Simulation summary

C₂H₄ adsorbed on the Si-terminated TiSi(210) surface (b < c < a) | r2SCAN+rVV10//rev-vdW-DF2 (remark: the same calculation in rev-vdW-DF2 missed its lab check) | adsorption energy (negative if bound) -0.85 eV | formation energy (against CH4(g) and H2(g)) 1.77 eV
adsorbed CH₃I on Al/Ni-terminated NiAl(110) | detailed balance with unit sticking on r2SCAN+rVV10//rev-vdW-DF2 (remark: the same calculation in rev-vdW-DF2 missed its lab check on binding energies) | log10 of the desorption rate constant in s⁻¹ (200 °C) 9.3 | log10 of the desorption rate constant in s⁻¹ (300 °C) 10.2 | log10 of the desorption rate constant in s⁻¹ (400 °C) 10.7